DFT results

AlN, substitutional vanadium on the aluminum site, charge +1, spin 1/2, about Cs symmetry, nucleus: Al with 4 N at 1.87 to 1.92 Å, 3.14 Å from the atom with the most spin, mean of 2 alike
functional: DD-PBE0 on HSE06 geometries
remark: sensitive to the k-mesh; the isotropic part lacks core polarization
²⁷Al Fermi contact coupling A_iso: 11.1 MHz
axial part b of the aluminum-27 hyperfine interaction (A∥ = A_iso + 2b): 1.17 MHz

alpha-Al2O3 in R-3c, substitutional nitrogen on the oxygen site adjacent to substitutional calcium on the aluminum site, charge -1, spin 1/2, about C1 symmetry, nucleus: Al with 5 O at 1.87 to 1.99 Å and 1 N at 1.90 Å, 1.9 Å from the atom with the most spin
functional: DD-PBE0 on HSE06 geometries
remark: the isotropic part lacks core polarization
²⁷Al Fermi contact coupling A_iso: -30.4 MHz
axial part b of the aluminum-27 hyperfine interaction (A∥ = A_iso + 2b): 1.16 MHz